Relaxed structures from a DFT study of these cases:
- N on Si's site with added H near the interface of Si3N4 on Si(001)
- N on Si's site near the interface of Si3N4 on Si(001)

They can include metastable forms and reference structures, such as a clean host or a free molecule. Learned potentials proposed many of the starting structures, and made any amorphous part.

A periodic cell (H18N73Si162, net moment 1 μB), relaxed in r2SCAN:
253
Lattice="11.5491 0 0 0 11.5491 0 0.5542 0.4135 28.1478" pbc="T T T"
N 6.847 3.525 0.029
Si 6.566 8.947 0.037
N 11.394 5.034 0.094
N 6.561 10.634 0.126
H 0.08 6.005 0.265
N 4.026 3.949 0.455
N 4.156 0.231 0.565
Si 9.72 0.448 0.798
Si 9.735 8.456 0.946
Si 9.92 4.547 0.982
Si 2.47 3.47 1.138
Si 5.626 3.797 1.211
Si 2.548 11.523 1.23
Si 2.817 7.721 1.324
Si 5.643 11.412 1.407
Si 5.215 7.829 1.542
Si 9.972 2.357 2.221
Si 2.119 5.661 2.341
Si 9.773 6.382 2.373
Si 5.884 5.802 2.507
Si 9.644 10.184 2.476
Si 5.989 1.912 2.572
Si 2.168 9.634 2.572
Si 2.267 1.806 2.696
Si 5.718 9.672 2.926
Si 8.036 2.147 3.721
Si 0.183 6.04 3.707
Si 0.206 2.132 3.793
Si 7.878 6.035 3.766
Si 0.107 9.867 3.773
Si 3.963 5.76 3.88
Si 7.832 9.827 3.946
Si 4.145 1.917 4.051
Si 3.845 9.718 4.22
Si 0.189 4.088 5.119
Si 7.938 4.063 5.114
Si 0.173 0.207 5.203
Si 7.9 0.251 5.221
Si 0.175 7.906 5.151
Si 7.858 7.864 5.24
Si 4.048 3.916 5.292
Si 3.953 7.678 5.316
Si 4.009 0.107 5.489
Si 6.022 4.023 6.546
Si 9.832 4.026 6.524
Si 9.812 0.159 6.606
Si 2.076 4.009 6.569
Si 2.034 7.818 6.622
Si 5.936 7.802 6.598
Si 9.814 7.833 6.557
Si 2.025 0.181 6.698
Si 6.018 0.166 6.678
Si 9.813 2.121 7.941
Si 9.825 5.915 7.937
Si 2.058 2.133 7.996
Si 5.978 2.143 7.956
Si 2.077 5.902 7.975
Si 5.977 5.9 7.976
Si 2.085 9.74 7.979
Si 5.977 9.723 7.953
Si 9.812 9.744 7.953
Si 4.037 2.138 9.302
Si 7.88 2.136 9.319
Si 4.024 5.913 9.323
Si 7.91 5.902 9.322
Si 11.725 5.895 9.337
Si 4.045 9.732 9.303
Si 7.878 9.703 9.325
Si 11.729 9.716 9.346
Si 11.709 2.12 9.36
Si 4.071 11.701 10.57
Si 7.825 11.702 10.569
Si 11.746 11.686 10.63
Si 4.019 4.024 10.738
Si 4.048 7.815 10.721
Si 7.895 7.782 10.727
Si 11.748 7.785 10.733
Si 7.885 4.032 10.754
Si 11.733 4.032 10.755
Si 2.186 11.705 11.923
Si 9.748 11.687 11.855
Si 5.937 11.686 11.99
Si 2.104 4.028 12.142
Si 5.934 4.046 12.12
Si 9.826 4.041 12.115
Si 5.971 7.745 12.112
Si 2.129 7.788 12.116
Si 9.825 7.773 12.093
Si 9.77 9.816 13.239
Si 9.824 1.994 13.258
Si 6.031 9.731 13.338
Si 2.158 9.817 13.316
Si 2.151 2.009 13.365
Si 5.923 2.059 13.362
Si 2.177 5.911 13.62
Si 9.8 5.915 13.583
Si 5.886 5.892 13.655
Si 11.689 10.257 14.459
Si 11.725 1.598 14.562
Si 7.91 1.959 14.574
Si 4.112 9.729 14.658
Si 7.95 9.742 14.7
Si 4.038 2.145 14.788
Si 11.767 5.957 14.92
Si 7.857 5.83 14.982
Si 4.002 5.936 15.234
Si 3.995 11.678 15.928
Si 11.706 3.627 16.013
Si 11.75 8.333 15.97
Si 8.029 11.69 16.015
Si 7.912 3.689 16.111
Si 7.872 7.888 16.177
N 2.271 11.402 16.275
Si 3.994 3.739 16.597
Si 3.93 8.04 16.645
Si 2.023 9.714 16.86
Si 9.841 3.093 17.331
Si 1.002 0.402 17.412
Si 9.952 0.617 17.437
Si 9.825 8.373 17.377
H 9.617 9.864 17.36
Si 6.052 11.664 17.4
Si 6.053 8.515 17.569
Si 6.191 3.178 17.659
Si 1.755 3.324 17.715
N 3.354 7.406 18.247
N 6.157 10.136 18.239
H 0.649 7.643 18.313
N 1.292 10.463 18.251
N 6.285 1.517 18.47
N 1.336 1.733 18.473
N 9.847 4.014 18.883
N 1.354 4.566 18.901
N 6.005 7.374 18.891
N 6.696 4.28 18.958
H 6.89 10.148 18.966
Si 1.879 7.603 19.098
H 6.866 6.997 19.262
N 4.127 5.09 19.428
Si 4.499 6.79 19.417
Si 8.267 4.036 19.68
Si 9.765 8.679 19.741
Si 9.9 11.107 19.651
Si 11.369 4.317 19.762
Si 1.148 10.192 19.922
N 11.043 9.802 20.05
Si 0.692 1.421 20.134
Si 6.436 1.661 20.227
Si 5.427 4.267 20.203
Si 2.517 5.027 20.152
N 2.213 8.956 20.183
N 8.607 10.042 20.157
N 10.601 0.889 20.424
H 9.956 1.674 20.48
N 1.855 6.572 20.46
N 7.856 2.586 20.633
N 5.125 2.688 20.707
N 0.492 2.994 20.677
H 3.948 10.253 20.929
N 1.551 11.609 20.868
N 9.137 7.713 21.031
N 8.407 5.02 21.099
N 4.269 7.18 21.178
H 6.005 8.599 21.19
N 10.992 5.154 21.274
Si 2.694 7.834 21.362
N 6.015 0.562 21.532
N 5.788 5.058 21.706
H 6.548 5.728 21.688
Si 9.577 6.146 21.71
Si 8.245 9.182 21.655
N 3.008 4.508 21.762
N 6.536 9.194 21.825
N 3.971 10.472 21.927
Si 8.292 3.577 22.015
Si 11.25 3.562 22.06
Si 4.903 1.804 22.168
Si 4.293 5.726 22.203
Si 2.645 11.561 22.247
Si 5.674 10.596 22.328
N 3.18 1.653 22.35
N 9.8 2.835 22.414
H 11.475 8.823 22.452
Si 2.498 3.188 22.787
H 11.003 11.601 22.798
N 2.353 8.174 22.941
N 11.251 7.977 22.968
N 0.827 3.089 23.214
N 8.926 9.528 23.254
N 9.295 6.391 23.448
N 7.972 3.795 23.73
N 5.445 2.046 23.824
Si 1.094 7.472 23.805
Si 9.797 8.073 23.83
N 2.095 10.904 23.802
N 10.88 11.522 23.809
N 8.228 0.955 23.864
Si 9.115 2.424 23.922
N 4.212 6.001 23.907
N 1.363 5.839 24.041
N 6.047 10.849 24.028
H 4.413 7.933 24.215
Si 2.655 9.291 24.214
Si 9.219 11.081 24.181
N 3.098 3.584 24.328
Si 6.593 0.901 24.459
H 0.592 5.347 24.486
Si 8.381 5.309 24.499
N 4.275 8.851 24.633
Si 2.817 5.251 24.728
Si 11.994 2.778 24.832
Si 0.789 11.568 24.77
N 7.042 6.303 24.892
Si 5.483 5.667 25.012
N 10.292 2.519 25.084
Si 4.456 2.823 25.052
N 1.391 8.47 25.206
Si 5.531 9.777 25.279
N 1.29 1.514 25.529
N 10.106 8.402 25.54
N 5.226 4.164 25.782
N 11.948 4.129 25.88
N 8.811 10.841 25.861
N 9.105 4.873 26.03
N 11.899 10.722 26.136
N 6.581 1.023 26.202
Si 11.681 9.041 26.215
N 3.921 1.751 26.301
Si 10.319 3.733 26.259
N 6.981 8.841 26.281
Si 8.825 9.226 26.347
Si 6.767 7.08 26.448
N 2.803 5.366 26.472
N 4.738 10.586 26.522
N 5.182 6.544 26.566
Si 2.303 1.731 26.933
Si 5.03 0.647 26.99
H 4.007 10.062 26.984
Si 8.005 11.94 27.038
Si 1.412 4.598 27.149
Si 4.431 5.084 27.063
H 10.314 3.26 27.642
Si 8.573 5.077 27.692
N 7.784 6.579 27.696
Si 12.006 11.068 27.814
N 9.041 1.33 27.905
N 2.05 3.199 27.925
H 2.99 8.318 28.041
N 11.622 9.231 27.996
N 2.04 11.892 27.986
H 7.741 2.971 28.121
H 8.38 7.306 28.079
N 8.851 8.995 28.055

A periodic cell (H18N73Si162, net moment 1 μB), relaxed in r2SCAN:
253
Lattice="11.5491 0 0 0 11.5491 0 0.5542 0.4135 28.1478" pbc="T T T"
N 6.852 3.533 0.022
Si 6.553 8.952 0.033
N 11.394 5.031 0.09
N 6.544 10.64 0.111
H 0.096 5.998 0.263
N 4.031 3.944 0.45
N 4.152 0.231 0.565
Si 9.71 0.46 0.784
Si 9.721 8.471 0.947
Si 9.916 4.562 0.981
Si 2.476 3.463 1.138
Si 5.633 3.802 1.208
Si 2.544 11.522 1.231
Si 2.826 7.718 1.34
Si 5.641 11.418 1.405
Si 5.221 7.831 1.552
Si 9.971 2.367 2.217
Si 2.138 5.659 2.362
Si 9.779 6.392 2.381
Si 5.894 5.803 2.519
Si 9.647 10.198 2.476
Si 5.995 1.92 2.577
Si 2.179 9.635 2.58
Si 2.278 1.808 2.705
Si 5.73 9.679 2.928
Si 8.043 2.156 3.732
Si 0.196 6.049 3.714
Si 0.212 2.143 3.791
Si 7.887 6.042 3.786
Si 0.115 9.871 3.771
Si 3.984 5.762 3.911
Si 7.843 9.836 3.954
Si 4.158 1.928 4.067
Si 3.86 9.722 4.23
Si 0.208 4.098 5.125
Si 7.954 4.069 5.139
Si 0.187 0.212 5.197
Si 7.917 0.256 5.231
Si 0.19 7.917 5.159
Si 4.079 3.921 5.335
Si 3.977 7.691 5.347
Si 7.874 7.877 5.261
Si 4.028 0.111 5.502
Si 9.86 4.042 6.538
Si 9.837 0.162 6.607
Si 2.088 4.019 6.59
Si 6.059 4.021 6.608
Si 2.045 7.833 6.639
Si 5.963 7.822 6.64
Si 9.836 7.846 6.575
Si 2.036 0.186 6.697
Si 6.039 0.167 6.695
Si 9.854 2.126 7.931
Si 2.072 2.13 8.006
Si 6.02 2.113 8.009
Si 2.088 5.919 7.995
Si 6.024 5.923 8.026
Si 9.858 5.932 7.961
Si 6.009 9.748 8.007
Si 2.096 9.758 7.997
Si 9.843 9.758 7.973
Si 4.044 2.12 9.315
Si 7.965 2.105 9.341
Si 4.041 5.937 9.332
Si 4.049 9.762 9.33
Si 11.724 2.116 9.377
Si 0.197 5.915 9.383
Si 7.971 5.934 9.381
Si 0.203 9.736 9.384
Si 7.931 9.732 9.372
Si 4.053 0.162 10.636
Si 7.975 0.156 10.667
Si 4.034 4.026 10.706
Si 7.943 4.005 10.743
Si 4.058 7.843 10.733
Si 0.212 11.702 10.682
Si 11.752 4.022 10.77
Si 0.224 7.813 10.788
Si 7.976 7.836 10.798
Si 6.006 0.197 11.938
Si 5.966 4.033 12.047
Si 2.146 11.721 12.021
Si 2.143 4.013 12.127
Si 9.849 3.991 12.141
Si 5.991 7.794 12.095
Si 9.881 11.633 12.078
Si 2.158 7.827 12.167
Si 9.901 7.866 12.225
Si 5.919 2.088 13.338
Si 6.13 9.827 13.256
Si 9.888 1.997 13.405
Si 2.169 2.052 13.438
Si 2.172 9.842 13.425
Si 5.914 5.868 13.538
Si 9.784 5.896 13.541
Si 2.182 5.886 13.583
Si 10.039 9.828 13.621
Si 4.212 9.943 14.532
Si 7.877 1.993 14.577
Si 7.972 9.734 14.719
Si 11.811 1.902 14.796
Si 4.061 2.118 14.839
Si 11.735 5.853 14.849
Si 7.822 5.837 14.912
Si 4.068 5.838 15.089
Si 0.5 9.796 15.124
Si 4.209 8.119 15.902
Si 7.905 11.7 15.977
Si 7.811 3.75 16.082
Si 11.628 3.842 16.053
Si 4.17 11.703 16.06
Si 11.825 7.738 16.206
Si 7.804 7.851 16.152
Si 3.957 3.747 16.598
N 1.07 10.704 16.667
Si 11.879 0.722 16.906
H 9.758 9.763 17.06
Si 2.341 8.423 17.19
Si 9.717 3.216 17.306
Si 9.778 8.277 17.3
Si 6.066 11.656 17.422
Si 9.591 0.775 17.459
Si 5.935 8.488 17.462
Si 6.131 3.197 17.657
Si 1.661 3.368 17.679
N 1.717 9.987 17.812
N 1.041 1.716 18.234
N 6.084 10.083 18.205
N 6.266 1.531 18.467
N 2.82 7.374 18.472
N 5.699 7.322 18.726
H 6.403 6.59 18.762
H 11.612 7.267 18.843
N 9.762 4.072 18.876
N 1.292 4.569 18.939
H 6.801 10.028 18.942
N 6.616 4.326 18.951
N 3.995 5.092 19.431
Si 4.207 6.811 19.372
Si 1.394 7.383 19.453
N 11.038 9.947 19.493
Si 1.187 10.178 19.55
Si 9.81 11.188 19.52
Si 9.767 8.728 19.614
Si 8.191 4.085 19.685
Si 11.292 4.282 19.756
Si 0.613 1.381 19.966
N 8.65 10.053 20.141
Si 6.4 1.684 20.221
Si 5.335 4.293 20.193
Si 2.432 4.954 20.246
N 10.564 0.844 20.418
N 1.763 8.839 20.351
N 7.799 2.631 20.628
N 0.446 2.932 20.626
N 1.622 11.591 20.554
H 9.956 1.621 20.659
N 5.079 2.697 20.693
N 1.728 6.424 20.777
H 4.008 10.271 20.8
N 9.248 7.755 20.98
N 8.361 5.061 21.103
N 4.16 7.197 21.142
H 6.043 8.595 21.116
N 10.937 5.09 21.273
Si 2.597 7.823 21.439
N 5.972 0.556 21.501
H 6.491 5.777 21.608
Si 8.283 9.184 21.615
N 5.74 5.1 21.669
Si 9.574 6.159 21.684
N 3.034 4.417 21.793
N 6.558 9.189 21.766
N 3.946 10.411 21.81
Si 11.226 3.501 22.032
Si 8.266 3.602 22.008
Si 4.851 1.787 22.142
Si 2.596 11.495 22.092
Si 4.247 5.735 22.193
N 3.128 1.587 22.311
Si 5.656 10.57 22.28
N 9.758 2.806 22.389
H 11.539 8.819 22.485
Si 2.477 3.122 22.803
H 10.965 11.615 22.776
N 11.272 7.987 23
N 2.373 8.133 23.027
N 0.797 3.047 23.199
N 8.927 9.535 23.229
N 9.278 6.418 23.421
N 7.961 3.811 23.721
N 2.042 10.87 23.699
N 8.197 0.951 23.846
N 5.406 2.033 23.798
Si 9.798 8.087 23.82
N 10.854 11.539 23.788
Si 9.083 2.421 23.908
N 4.188 5.979 23.901
Si 1.09 7.451 23.86
N 6.016 10.834 23.988
N 1.34 5.812 24.061
H 4.383 7.935 24.227
Si 2.633 9.292 24.239
Si 9.199 11.084 24.164
N 3.065 3.543 24.341
Si 6.561 0.888 24.428
H 0.569 5.313 24.497
Si 8.372 5.331 24.481
N 4.261 8.856 24.643
Si 2.8 5.217 24.725
Si 0.778 11.559 24.726
Si 11.97 2.756 24.826
N 7.023 6.309 24.876
Si 4.442 2.807 25.048
Si 5.469 5.659 24.998
N 10.262 2.519 25.07
N 1.388 8.459 25.254
Si 5.523 9.778 25.268
N 1.284 1.496 25.511
N 10.089 8.406 25.536
N 5.217 4.153 25.766
N 8.796 10.843 25.845
N 11.935 4.097 25.888
N 9.103 4.897 26.011
N 11.899 10.725 26.109
N 6.562 1.013 26.175
Si 10.296 3.735 26.244
Si 11.661 9.047 26.221
N 3.912 1.743 26.302
N 6.966 8.845 26.273
Si 8.809 9.229 26.341
Si 6.75 7.082 26.435
N 2.796 5.341 26.468
N 4.726 10.587 26.511
N 5.169 6.533 26.553
Si 2.293 1.722 26.926
Si 5.023 0.642 26.989
H 4.001 10.055 26.973
Si 7.989 11.943 27.02
Si 1.404 4.58 27.15
Si 4.426 5.07 27.054
H 10.253 3.266 27.628
Si 8.572 5.091 27.68
N 7.769 6.586 27.683
Si 11.994 11.081 27.793
N 9.022 1.329 27.896
N 2.046 3.186 27.93
N 11.599 9.255 27.991
N 2.032 11.887 27.985
H 7.751 2.98 28.119
H 8.362 7.317 28.067
H 2.991 8.304 28.057
N 8.837 9.003 28.051

A periodic cell (H18N73Si162, net moment 1 μB), relaxed in r2SCAN:
253
Lattice="11.5491 0 0 0 11.5491 0 0.5542 0.4135 28.1478" pbc="T T T"
N 6.862 3.537 0.025
Si 6.564 8.954 0.037
N 11.401 5.039 0.1
N 6.554 10.642 0.118
H 0.103 6.004 0.279
N 4.038 3.947 0.46
N 4.156 0.226 0.571
Si 9.718 0.461 0.792
Si 9.92 4.566 0.982
Si 9.728 8.475 0.952
Si 2.482 3.466 1.145
Si 5.641 3.801 1.211
Si 2.547 11.52 1.235
Si 2.823 7.718 1.334
Si 5.645 11.414 1.411
Si 5.22 7.83 1.545
Si 9.972 2.367 2.217
Si 2.132 5.66 2.357
Si 9.776 6.394 2.38
Si 5.891 5.804 2.515
Si 9.646 10.198 2.483
Si 5.995 1.915 2.574
Si 2.173 9.631 2.582
Si 2.272 1.804 2.703
Si 5.724 9.672 2.93
Si 8.041 2.148 3.724
Si 0.189 6.043 3.712
Si 0.206 2.134 3.792
Si 7.882 6.039 3.779
Si 0.108 9.861 3.779
Si 3.977 5.759 3.901
Si 7.837 9.829 3.954
Si 4.152 1.916 4.058
Si 3.853 9.713 4.231
Si 0.192 4.09 5.12
Si 7.941 4.06 5.122
Si 0.175 0.205 5.2
Si 7.905 0.252 5.227
Si 0.175 7.903 5.165
Si 4.059 3.909 5.312
Si 3.965 7.679 5.344
Si 7.862 7.868 5.256
Si 4.016 0.105 5.498
Si 9.838 4.029 6.527
Si 9.819 0.153 6.607
Si 2.074 4.005 6.576
Si 6.037 4.003 6.571
Si 2.033 7.815 6.638
Si 5.951 7.806 6.633
Si 9.814 7.827 6.579
Si 2.024 0.177 6.696
Si 6.025 0.163 6.689
Si 9.827 2.12 7.928
Si 2.054 2.124 7.998
Si 5.996 2.118 7.992
Si 2.069 5.894 7.988
Si 5.998 5.885 7.994
Si 9.819 5.904 7.964
Si 2.079 9.743 7.988
Si 5.989 9.739 7.99
Si 9.816 9.745 7.966
Si 4.027 2.12 9.305
Si 7.929 2.108 9.334
Si 4.032 5.907 9.31
Si 4.034 9.748 9.318
Si 11.701 2.113 9.363
Si 7.913 5.87 9.375
Si 11.718 5.883 9.364
Si 7.899 9.717 9.363
Si 11.727 9.717 9.365
Si 4.036 0.157 10.611
Si 7.92 0.161 10.641
Si 11.733 11.692 10.648
Si 4.022 4.017 10.713
Si 4.041 7.811 10.699
Si 7.885 7.785 10.743
Si 7.914 3.966 10.8
Si 11.727 4.006 10.776
Si 11.733 7.782 10.751
Si 5.967 0.176 11.944
Si 9.831 11.647 12.012
Si 2.124 11.724 11.974
Si 2.125 4.026 12.121
Si 5.92 3.976 12.109
Si 2.136 7.785 12.101
Si 5.941 7.769 12.107
Si 9.802 7.763 12.112
Si 9.852 3.954 12.192
Si 2.114 9.807 13.309
Si 6.033 9.813 13.274
Si 5.865 2.011 13.416
Si 2.166 2.057 13.399
Si 9.835 9.741 13.385
Si 9.911 1.939 13.451
Si 5.897 5.844 13.565
Si 2.154 5.9 13.588
Si 9.786 5.891 13.569
Si 4.094 9.915 14.533
Si 7.873 1.951 14.587
Si 7.899 9.716 14.702
Si 11.777 9.774 14.686
Si 0.338 1.95 14.829
Si 3.96 2.025 14.92
Si 7.82 5.808 14.936
Si 11.739 5.978 14.907
Si 4.04 5.827 15.099
Si 4.195 8.106 15.913
Si 11.655 3.92 16.045
Si 7.877 11.672 15.999
Si 7.836 3.702 16.099
Si 7.816 7.838 16.159
Si 11.852 7.986 16.192
Si 3.793 11.567 16.206
Si 3.938 3.742 16.606
Si 0.699 0.73 16.902
N 2.158 11.208 16.965
H 9.661 9.815 17.104
Si 9.789 3.172 17.289
Si 9.784 8.327 17.302
Si 2.403 8.553 17.267
Si 9.786 0.674 17.351
Si 5.947 11.63 17.438
Si 5.938 8.471 17.461
Si 6.129 3.182 17.656
Si 1.665 3.457 17.704
N 2.19 10.173 18.029
N 6.064 10.06 18.221
N 1.065 1.844 18.286
N 6.239 1.51 18.472
N 2.803 7.382 18.486
H 6.367 6.538 18.714
N 5.693 7.3 18.716
N 9.785 4.028 18.872
N 6.619 4.318 18.943
H 11.611 7.291 18.875
H 6.819 10.029 18.917
N 1.287 4.641 18.96
N 3.992 5.097 19.447
Si 4.199 6.817 19.381
N 11.173 9.956 19.421
Si 1.396 7.398 19.491
Si 9.931 11.193 19.465
Si 9.871 8.745 19.61
Si 1.327 10.244 19.614
Si 8.205 4.078 19.668
Si 11.301 4.298 19.767
Si 0.664 1.438 19.991
N 8.774 10.08 20.128
Si 6.403 1.691 20.225
Si 5.342 4.302 20.196
Si 2.433 4.97 20.278
N 10.621 0.865 20.391
N 1.773 8.848 20.402
H 9.983 1.62 20.63
N 7.811 2.633 20.619
N 1.667 11.651 20.619
N 5.089 2.709 20.705
N 0.49 2.979 20.66
N 1.741 6.44 20.814
H 4.026 10.293 20.824
N 9.305 7.778 20.97
N 8.377 5.069 21.079
H 6.115 8.657 21.052
N 4.181 7.204 21.154
N 10.943 5.112 21.28
N 5.993 0.579 21.518
Si 2.622 7.829 21.469
H 6.503 5.794 21.596
Si 8.35 9.222 21.59
N 5.761 5.109 21.669
Si 9.582 6.176 21.675
N 6.62 9.238 21.721
N 3.052 4.431 21.816
N 3.978 10.429 21.836
Si 8.283 3.614 21.994
Si 11.243 3.531 22.052
Si 2.638 11.524 22.142
Si 4.878 1.81 22.164
Si 4.271 5.743 22.204
Si 5.693 10.587 22.283
N 3.161 1.61 22.357
N 9.776 2.817 22.381
H 11.571 8.823 22.491
Si 2.495 3.141 22.828
H 10.993 11.632 22.783
N 11.299 8.001 23.019
N 2.402 8.141 23.056
N 0.813 3.07 23.218
N 8.959 9.556 23.223
N 9.281 6.439 23.411
N 7.979 3.829 23.708
N 2.072 10.882 23.732
N 5.434 2.05 23.818
Si 9.816 8.103 23.818
N 10.878 11.556 23.795
N 8.217 0.965 23.852
Si 9.098 2.437 23.901
N 4.208 5.986 23.912
Si 1.112 7.464 23.882
N 6.047 10.839 23.994
N 1.356 5.824 24.081
H 4.41 7.945 24.23
Si 9.221 11.099 24.168
Si 2.659 9.3 24.266
Si 6.583 0.897 24.439
N 3.081 3.557 24.366
H 0.587 5.327 24.521
Si 8.383 5.348 24.475
Si 2.818 5.231 24.741
N 4.288 8.859 24.657
Si 0.795 11.57 24.742
Si 11.981 2.768 24.84
N 7.035 6.321 24.882
Si 5.485 5.666 25.012
N 10.272 2.535 25.068
Si 4.46 2.818 25.066
N 1.41 8.47 25.278
Si 5.549 9.786 25.275
N 1.294 1.507 25.524
N 10.102 8.413 25.54
N 5.233 4.163 25.784
N 8.81 10.85 25.847
N 11.943 4.108 25.902
N 9.11 4.91 26.007
N 11.901 10.734 26.12
N 6.576 1.017 26.185
Si 10.301 3.747 26.245
Si 11.672 9.056 26.231
N 3.925 1.75 26.313
N 6.982 8.853 26.277
Si 8.823 9.237 26.344
Si 6.764 7.091 26.442
N 2.808 5.356 26.485
N 4.741 10.593 26.512
N 5.184 6.542 26.567
Si 2.304 1.73 26.935
Si 8.001 0.396 27.028
Si 5.034 0.646 26.996
H 4.021 10.055 26.976
Si 4.438 5.082 27.068
Si 1.414 4.591 27.161
H 10.243 3.268 27.624
Si 8.58 5.097 27.679
N 7.782 6.594 27.69
Si 12.001 11.087 27.803
N 9.033 1.331 27.903
N 2.054 3.193 27.936
N 11.609 9.26 28.001
N 2.039 11.892 27.988
H 7.76 2.984 28.118
H 8.38 7.322 28.071
H 2.988 8.31 28.053
N 8.849 9.009 28.054
